First-principles data

1. Zn3In2S6 in P3m1, no. 156: rev-vdW-DF2 heat of formation -0.7 eV per atom